Simulation summary

formula, symmetry, system, theory, remark, result
"loss of one H atom from adsorbed CH3CH2I to the Ir(111) surface, leaving CH3CHI* and H*, at a PF3 precoverage of 2.9 per nm²", -, 1.03 nm² cell, harmonic transition-state theory on r2SCAN+rVV10//rev-vdW-DF2, the same calculation in rev-vdW-DF2 missed its lab check on clean surfaces' barriers; any barrier to entering the layer is left out; further bonds break past the saddle, "log10 of the reactive sticking coefficient at 300 °C, neglecting site blocking by the layer -0.1"
F/Si(100)-(2×1) with F-Si-Si-F dimers, -, "etch step F2(g) → F (on a further Si) + F (on the site's own Sn and its neighbour Si), with the surface's Sn-Si parted (the first reaction of F2 near the Sn-Si back bond of (*Si)2(*SiF)SnF; Sn in place of the reacting Si atom), 1.18 nm² cell", r2SCAN+rVV10, -, outward supercell dipole with surface-bound products minus that of the starting surface -0.03 e Å
OH-terminated α-cristobalite SiO2(101) with 4.9 single Si-OH groups per nm², -, "band of the bend of OH bonded to Si (the highest in wavenumber of 3 such; 2 modes per cell) at the reacting site after the step Ge-O-H* + HfCl4 → Ge-O-HfCl3* + HCl (earlier: GeCl4 binds at O-H and loses Cl as HCl, then H2O replaces the grafted group's Cl with OH, releasing HCl (three times)), 1.6 nm² cell", PBEsol, not checked against measurements; the product may have lower forms, IR intensity per cell with the field normal to the surface 36 km/mol
clean TaC(100) surface with an adsorbed Pd_6 cluster, -, "lowest form found, unreacted with the surface", PBEsol, the same calculation in r2SCAN+rVV10 missed its lab check, "energy gain per atom on clustering of isolated adatoms (positive if clustering is favorable) 0.56 eV; single-atom removal energy, referenced to an isolated adatom on the surface 0.78 eV; energy per atom relative to the bulk metal 0.17 eV; binding energy per atom relative to free atoms (positive = bound) 4.27 eV; binding energy relative to separate adsorbed clusters of 4 and 2 atoms (positive if bound) 0.69 eV; binding energy relative to separate adsorbed clusters of 3 and 3 atoms (positive if bound) 0.97 eV"
monoclinic hafnium(IV) oxide, P21/c, "N–Nb defect pair (N(O)–Nb(Hf)), charge +1, spin 1/2, on the O site with 3 Hf at a mean 2.08 Å, about C1 symmetry, nucleus: O with 3 Hf at 2.04 to 2.13 Å, 2.79 Å from the atom with the most spin", DD-PBE0 on HSE06 geometries, this charge is never the stable one, Fermi contact hyperfine coupling a_iso of ¹⁷O -6.06 MHz; anisotropic part b of the ¹⁷O hyperfine interaction (A∥ = a_iso + 2b) -4.21 MHz; integrated spin magnetization in the atom's Voronoi volume 0.024 electrons
gas-phase proton-transfer reaction Nb(CH3)3Cl2 + HCOOH → Nb(HCOO)(CH3)2Cl2 + CH4, -, -, ωB97M-V//ωB97X-D3(BJ), -, Eckart tunnelling factor κ at 100 °C for the highest TS 1.6; Eckart tunnelling factor κ at 200 °C for the highest TS 1.3; Eckart tunnelling factor κ at 300 °C for the highest TS 1.2; Eckart tunnelling factor κ at 400 °C for the highest TS 1.2
MgO (magnesium monoxide), -, "N–Ti defect pair (N(O)–Ti(Mg)), charge +2, spin 1/2, about C2v symmetry, nucleus: Mg with 5 O at 2.06 to 2.10 Å and 1 N at 2.25 Å, 2.25 Å from the atom with the most spin", HSE06, the isotropic part lacks core polarization, principal value of A(²⁵Mg) with the lowest magnitude 1.46 MHz; intermediate-magnitude principal value of the ²⁵Mg hyperfine tensor 1.98 MHz; ²⁵Mg HFC principal component A_ii (largest in magnitude) 2.02 MHz
added fluorine atom in amorphous Ti37Al27C36, -, mean over cells, r2SCAN, "not checked against measurements; a site's energy may be too low, if the glass itself settled; a cell of the glass isn't fully settled; a most stable site has a host atom moved to another place, and a lower one may have been missed; the glass itself settled at a site, which makes this unsure; a learned potential made the glass", "ZPE correction to the solution energy at the lowest-energy site, relative to gaseous F2 0.02 eV"
Re (rhenium), P63/mmc, "freestanding 1.34 nm thick membrane with (0001) surface orientation, made, 6 atomic layers, 300 K, current along [1-100]", RPBE on rescaled r2SCAN geometries, not checked against measurements, ballistic-limit G/W 20.3 G₀/nm; ballistic electrical conductance divided by cross-section area 1.16 ×10¹⁵ S/m²; conductance per unit cross section relative to bulk in the ballistic limit 1.06; (σ/τ)/(σ/τ)_bulk at equal constant τ 1.13
amorphous indium gallium zinc oxide with an atomic ratio of In:Ga:Zn = 2:3:1, -, "In atom (neighbours O at 2.08, 2.08, 2.11, 2.12 and 2.25 Å; nearest metal Ga at 3.17 Å; 4.44 Å from the defect) at an O vacancy with one H 3.4 Å away (charge 0; as H on metal; the missing O was bonded to 2 In and 2 Ga; the metals nearest to the vacant site are In at 2.2 Å, In at 2.3 Å, Zn at 2.4 Å, In at 2.7 Å and Ga at 3.2 Å)", HSE06 on r2SCAN geometries, not checked against measurements; a learned potential made the glass; this method's Ga and In couplings were 30 to 70% too small in two measured radicals; the isotropic part lacks core polarization; this form is never the stable one in HSE06, A_iso(¹¹⁵In) 117 MHz; principal ¹¹⁵In hyperfine coupling constant of least magnitude 114 MHz; ¹¹⁵In A-tensor principal value (middle by absolute value) 114 MHz; largest-magnitude principal value of the ¹¹⁵In hyperfine tensor 124 MHz
added nitrogen atom in amorphous TaC, -, "in one cell, at the highest saddle of the easiest endless path, with nearby atoms Ta 1.91, Ta 1.98, Ta 2.00 Å away, without zero-point energy", r2SCAN, "not checked against measurements; a cell of the glass isn't fully settled; the settled glass's own saddles weren't calculated, which makes the barrier unsure; the chain of hops may not join up in DFT; for H in metallic glasses such barriers are mostly above the measured ones; a learned potential made the glass", permeability activation energy E_Φ per atom referenced to N2(g) 1.78 eV
"MoO2Br2(ads) → MoO2Br(ads) + Br(ads) on Si-terminated tetragonal MoSi2(112), N(CH3)2-precovered at 4.0 nm⁻²", -, 1.24 nm² cell, rev-vdW-DF2, the saddle has no imaginary mode on a rigid slab; the surface itself rearranges, Mo-Br bond length in the transition state (breaking bond) 3.55 Å; net Bader charge of the adsorbate at the transition state -3.05 e; ΔZPE‡ (forward) -0.01 eV
AlN (aluminium nitride), -, "Sc–Ti defect pair (Sc(Al)–Ti(Al)), charge 0, spin 1/2, about Cs symmetry, nucleus: Al with 4 N at 1.88 to 1.91 Å, 2.98 Å from the atom with the most spin, mean of 2 alike", HSE06, the isotropic part lacks core polarization, a_iso(²⁷Al) 3.45 MHz; ²⁷Al dipolar hyperfine coupling b (A_∥ = a_iso + 2b) 0.61 MHz
gas-phase proton-transfer reaction Al(CH3)I2 + HI → AlI3 + CH4, -, -, transition-state theory with Eckart tunneling on ωB97M-V//ωB97X-D3(BJ), this method missed its lab check on rates, common logarithm of the limiting high-pressure reaction probability per collision at 100 °C -8.7; common logarithm of the limiting high-pressure reaction probability per collision at 200 °C -7.9; common logarithm of the limiting high-pressure reaction probability per collision at 300 °C -7.3; common logarithm of the limiting high-pressure reaction probability per collision at 400 °C -6.9
TaAl3 (tantalum trialuminide), I4/mmm, "D022 structure, under a constant hydrostatic pressure of 8 GPa, in shear on (001) along [010], other stresses relaxed, stress and strain counted from the hydrostatic state", r2SCAN, -, ρv² of the slowest elastic wave under 14% shear strain 53.3 GPa; ρv² of the slowest elastic wave under 21% shear strain 22.8 GPa
gaseous RhOF2, -, name: difluorooxorhodium, G0W0@ωB97X-D3(BJ)//ωB97X-D3(BJ), not checked against measurements, "E_B of occupied level 7 (numbered from the HOMO, degenerate levels grouped) 15.1 eV; E_B of occupied level 8 (numbered from the HOMO, degenerate levels grouped) 15.7 eV; E_B of occupied level 9 (numbered from the HOMO, degenerate levels grouped) 15.9 eV; E_B of occupied level 10 (numbered from the HOMO, degenerate levels grouped) 16.4 eV; E_B of occupied level 11 (numbered from the HOMO, degenerate levels grouped) 17.4 eV; E_B of occupied level 12 (numbered from the HOMO, degenerate levels grouped) 17.5 eV"